LaPtGe₂ (001) surface (Immm)
functional: r²SCAN
E_vac − E_F: 2.3 eV